First-principles data

compound & case & functional & remark & mean net Bader charge of O [e] \\
\hline
tetragonal (P42/nmc) HfO2 with In on 6.25% of the cation sites and compensating vacancies on 1.56% of the O sites & clamped to the polar phase's (111) plane at 0% biaxial strain, in its own lowest orientation, one quasi-random Hf30In2O63 cell & r2SCAN+rVV10 & the tetragonal cell is distorted, and is tetragonal only on average & -1.36 \\